Simulation summary

MoCp(CO)3 adsorbed on Mo(110) by RPBE//rev-vdW-DF2 (remark: the same calculation in rev-vdW-DF2 missed its lab check) => formation energy (against Mo(s), CH4(g), H2O(g) and H2(g)) 8.74 eV
atomic O adsorbed on Ru(0001) precovered with 1.3 chd per nm², 1.59 nm² cell, chd: 1,3-cyclohexadiene by rev-vdW-DF2 (remark: this method missed its lab check on clean surfaces; the search may have missed a lower arrangement of the layer) => formation energy (against H2O(g) and H2(g)) -0.62 eV
SiH3 adsorbed on the (110) facet of tetragonal-phase MoSi2 terminated by molybdenum and silicon by RPBE//rev-vdW-DF2 (remark: the same calculation in rev-vdW-DF2 missed its lab check) => formation energy (against SiH4(g) and H2(g)) -0.51 eV
SiN adsorbed on Si-terminated tetragonal WSi2(112) by r²SCAN+rVV10//rev-vdW-DF2 (remark: the same calculation in rev-vdW-DF2 missed its lab check; the surface itself rearranges) => formation energy (against NH3(g), SiH4(g) and H2(g)) -0.10 eV
SiH3 adsorbed on Ni(111) by RPBE//rev-vdW-DF2 (remark: the same calculation in rev-vdW-DF2 missed its lab check) => formation energy (against SiH4(g) and H2(g)) -0.98 eV
SiH2N(C(CH3)(NCH(CH3)2))(CH(CH3)2)(ads) on Co(0001) by rev-vdW-DF2 (remark: this method missed its lab check) => formation energy (against CH4(g), NH3(g), SiH4(g) and H2(g)) 4.12 eV
CH3CHCH3* on Ni/Si-terminated NiSi(111) by r²SCAN+rVV10//rev-vdW-DF2 (remark: the same calculation in rev-vdW-DF2 missed its lab check) => formation energy (against CH4(g) and H2(g)) 0.80 eV
CH2C(C)O/Pt(111) adsorption system by r²SCAN+rVV10//rev-vdW-DF2 (remark: the same calculation in rev-vdW-DF2 missed its lab check) => formation energy (against CH4(g), H2O(g) and H2(g)) 4.12 eV
C2H5 adsorbed on Rh(211) by RPBE//rev-vdW-DF2 (remark: the same calculation in rev-vdW-DF2 missed its lab check) => formation energy (against CH4(g) and H2(g)) 1.36 eV
N on O's site in amorphous In-Ga-Zn oxide (In:Ga:Zn = 1:1:2), at an O site originally bonded to Ga at 1.88 Å, Zn at 2.02 Å, Zn at 2.07 Å, Zn at 2.08 Å, Fermi level at the conduction band minimum, against ½N2 and ½O2 by hybrid DFT (HSE06) (remark: a learned potential made the glass; not checked against measurements, and a related check on crystals missed; one site in one model; may include the glass's own relaxation) => formation energy (charge +1) 6.26 eV
interstitial N2 molecule in a-InZnO with In:Zn = 1:5, average over void-adjacent sites, E_F = E_C, referenced to gas-phase N2 by hybrid DFT (HSE06) (remark: a learned potential made the glass; not checked against measurements; without dispersion) => formation energy (charge 0) 1.93 eV
OC(O)CC(O)CF2O/Cu(111) adsorption system by RPBE//rev-vdW-DF2 (remark: the same calculation in rev-vdW-DF2 missed its lab check) => formation energy (against H2O(g), CH4(g), HF(g) and H2(g)) 11.52 eV